{"compound": "Ta2O5", "space_group": "C2/m, no. 12", "system": "6 GPa", "experiment": "Ta2O5 (phase not stated): band gap = 4.0 eV (n-type)", "method": "HSE06", "calculated band gap [eV]": 3.6}
{"compound": "Ir4Cu3", "space_group": "R3, no. 146", "system": "20 GPa", "method": "SCAN+rVV10", "density of states within about 0.2 eV of the Fermi level [states/eV per atom]": 0.827}
{"compound": "SrGaB2O6", "space_group": "R-3, no. 148", "system": "+1% equibiaxial strain in (0001)", "method": "PBEsol", "calculated band gap [eV]": 0.0}
{"compound": "SrAuLiSi2", "space_group": "I-4m2, no. 119", "method": "PBEsol", "density of states within about 0.2 eV of the Fermi level [states/eV per atom]": 0.333, "shear modulus (Hill average) [GPa]": 49.59, "Young's modulus (Hill average) [GPa]": 121.5, "elastic constant C11 [GPa]": 131.8, "elastic constant C12 [GPa]": 27.38, "elastic constant C13 [GPa]": 52.73}
{"compound": "SnSTe", "space_group": "C2/m, no. 12", "method": "r2SCAN+rVV10", "formation energy [eV/atom]": -0.3}
{"compound": "Mg2CdHgZn2Te6", "space_group": "P2, no. 3", "system": "+1.2% equibiaxial strain in (001)", "method": "HSE06", "calculated band gap [eV]": 1.1}
{"compound": "Ca3YAu4Li4", "space_group": "Cm, no. 8", "method": "r²SCAN", "volume [Å³/atom]": 22}
{"compound": "Lu4SiGe3O14", "space_group": "R-3m, no. 166", "method": "PBEsol", "static dielectric constant": 20}
{"compound": "Zr2N2Se", "space_group": "P6_3/mmc, no. 194", "system": "-0.5% equibiaxial strain in (0001)", "method": "HSE06", "calculated smallest direct gap [eV]": 2.519, "energy relative to the unstrained cell [meV/atom]": 0.823, "mean in-plane stress, positive in tension [GPa]": -1.759}
{"compound": "BSe", "space_group": "Fmm2, no. 42", "method": "SevenNet-0+D3(BJ) (machine-learned potential)", "remark": "doubtful: it relaxed to a cell whose proportions differ from the given one's by over 8%; without LO-TO splitting", "highest zone-center phonon [cm-1]": 909}
{"compound": "LiNbO2", "space_group": "P63/mmc", "system": "+2% biaxial strain in the (10-10) plane", "method": "SOGGA", "energy relative to the unstrained cell [meV/atom]": 7.568, "mean in-plane stress, positive in tension [GPa]": 6.769}
{"compound": "AlTaO4", "space_group": "F-43m, no. 216", "method": "SCAN", "formation energy [eV/atom]": -3.1}